First-principles data

With SOGGA, we obtain for a S-on-Se substitution (S_Se) in tetragonal MnCu2AgSe4 (space group I-42m) (with 6.25% sulfur) a density of states within about 0.4 eV of the Fermi level of 0.519 states/eV per atom, a spin polarisation near the Fermi level of 46.11 %, a net spin moment of the cell of 8.223 μB and a largest spin moment on one atom of 2.679 μB.

With DFT-PBEsol, we obtain for a Cr-on-In substitution (Cr_In) (6-fold site) in tetragonal In3S4 (space group I4_1/amd) (on 1 of 12 sublattice sites) a density of states within about 0.4 eV of the Fermi level of 0.243 states/eV per atom, a spin polarisation near the Fermi level of -18.55 %, a net spin moment of the cell of 2.525 μB and a largest spin moment on one atom of 2.386 μB.

Calculations on a Mo-on-W substitution (Mo_W) in trigonal WTiP2 (space group P-3m1) (on 1 of 9 sublattice sites) with DFT-r2SCAN yield a density of states within about 0.4 eV of the Fermi level of 0.451 states/eV per atom.

Calculations on a neutral Ru monovacancy (V_Ru) in orthorhombic Al4Cu2NiRu (space group Amm2) (32-atom supercell) with DFT-PBEsol yield a density of states within about 0.4 eV of the Fermi level of 0.304 states/eV per atom.